Calculations on anti-K2NiF4-type Ca4As2O (lattice fixed to that of Ca4P2O) with HSEsol yield a calculated electronic band gap of 1.78 eV.
With DFT-PBEsol, we obtain for BaB2GeO6 (R-3) (remark: without LO-TO splitting) a highest optical phonon frequency at Γ of 1222 cm^-1.
Calculations on RbCsPtF6 (P312) with DFT-HSE06 yield a calculated lowest direct bandgap of 5.001 eV.
With optPBE-vdW, we obtain for Al4PAs3 (Pm, No. 6) a calculated electronic band gap of 1.69 eV.
With r2SCAN+D3(BJ), we obtain for HfWTiN3 (P-3m1, No. 164) a formation energy from the elements of -1.28 eV atom⁻¹.
With DFT-r2SCAN, we obtain for Ta3Mo5 (P4/mmm, No. 123) an atomic volume of 16.4 Å³/atom.
Calculations on ScHf4N4 (I4/m, No. 87) with DFT-HSE06 yield a formation energy from the elements of -1.65 eV atom⁻¹.
Calculations on YScInN3 (Imm2, No. 44) ((001) plane strained biaxially by -1.5%, remaining dimensions unchanged) with DFT-HSE06 yield a calculated electronic band gap of 2.22 eV.
Calculations on 6H-silicon carbide (at 2.5 GPa) with DFT-HSE06 yield a calculated lowest direct bandgap of 4.156 eV. When SiC (cubic, F-43m) at ambient pressure is measured, the smallest direct gap is 6.0 eV (300 K).
Calculations on In4PNSb2 (Amm2, No. 38) with DFT-r2SCAN yield a formation energy from the elements of 0.00 eV atom⁻¹.
Calculations on CaSn2 (P-3m1, No. 164) with DFT-PBEsol yield a bulk modulus B0 of 40 GPa.
With SevenNet-l3i5+D3(BJ) (machine-learned potential), we obtain for ZnHgSn2O6 (R3, No. 146) a bulk modulus B0 of 162 GPa.
With DFT-PBEsol, we obtain for Li6Br2I3Cl (P1) (remark: doubtful) a directional harmonic mean hole mass ⟨1/mh*⟩⁻¹ of 1.208 m_0.
With DFT-HSE06, we obtain for SiGe3O8 (P1, No. 1) (remark: doubtful: it includes the strain energy of another functional's geometry) a ΔH_mix relative to GeO2 (C2) and SiO2 (C2) of 6.028 meV per atom.
With SevenNet-l3i5 (machine-learned potential), we obtain for Hf2ZrTa3Mn6 (Cmmm, No. 65) an aggregate shear-wave velocity VS of 1.377 km s⁻¹ and a Debye characteristic temperature from elastic data of 187.7 K.
Calculations on WPd3 (I4/mmm) (-1% uniaxial strain along [110]) with PET-OMAD-S (machine-learned potential) (remark: without LO-TO splitting) yield a highest optical phonon frequency at Γ of 227 cm^-1.
With DFT-HSE06, we obtain for NbVW2 (Cmmm, No. 65) a calculated electronic band gap of 0.00 eV.
With PET-MAD-S 1.6 (machine-learned potential), we obtain for Hf2MoTiN2 (Amm2, No. 38) an atomic volume of 13.7 Å³/atom.
Calculations on Cu2GaAlO4 (Pmma) with PET-OMAD-S (machine-learned potential) yield an atomic volume of 10.4 Å³/atom.
Calculations on Ge3Sn (R-3m, No. 166) with DFT-HSE06 yield a density of states within about 0.2 eV of the Fermi energy of 0.024 states/eV per atom.
With r2SCAN+D3(BJ), we obtain for beta-vanadium pentoxide a formation energy from the elements of -2.44 eV atom⁻¹. In the lab, V2O5 (Pmmn) shows a formation enthalpy of -1556 kJ/mol (298 K).
Calculations on SrPbCl4 (R-3m) (1 + 1 superlattice) with DFT-PBEsol yield a formation energy from the elements of -1.87 eV atom⁻¹.
Calculations on ScCdAu4 (F-43m, No. 216) with DFT-PBEsol yield a Poisson's ratio (Voigt–Reuss–Hill average) of 0.398, a longitudinal wave speed cL in a polycrystal of 3.530 km s⁻¹, an aggregate shear-wave velocity VS of 1.455 km s⁻¹ and a Debye characteristic temperature from elastic data of 184.4 K.
Calculations on Ba2AgAu4As3 (P-4m2, No. 115) (lattice fixed to that of Ba2AgAu4Sb3) with DFT-PBEsol yield a density of states within about 0.2 eV of the Fermi energy of 0.350 states/eV per atom.